{"compound": "Zn₇MgSe₈", "space_group": "F-43m", "system": "Ir on the Mg site, chemically ordered alloy", "method": "hybrid DFT (HSE06)", "distance between Ir and its nearest neighbor Se in the +2 charge state [Å]": 2.37, "iridium displacement from the lattice site in the +2 charge state [Å]": 0.08, "distance between Ir and its nearest neighbor Se in the +1 charge state [Å]": 2.39, "iridium displacement from the lattice site in the +1 charge state [Å]": 0.04, "distance between Ir and its nearest neighbor Se in the 0 charge state [Å]": 2.47, "iridium displacement from the lattice site in the 0 charge state [Å]": 0.00}
{"compound": "Zn₃MgSe₄", "space_group": "P-43m", "system": "Ir on the Mg site, chemically ordered alloy", "method": "DD-RSH-CAM", "distance between Ir and its nearest neighbor Se in the +3 charge state [Å]": 2.32, "iridium displacement from the lattice site in the +3 charge state [Å]": 0.04, "distance between Ir and its nearest neighbor Se in the +2 charge state [Å]": 2.37, "iridium displacement from the lattice site in the +2 charge state [Å]": 0.12, "distance between Ir and its nearest neighbor Se in the +1 charge state [Å]": 2.42, "iridium displacement from the lattice site in the +1 charge state [Å]": 0.01}
{"compound": "rock-salt PbSe", "space_group": "Fm-3m", "system": "Ir on Pb's site", "method": "r²SCAN+rVV10", "distance between Ir and its nearest neighbor Se in the +1 charge state [Å]": 2.56, "iridium displacement from the lattice site in the +1 charge state [Å]": 0.01}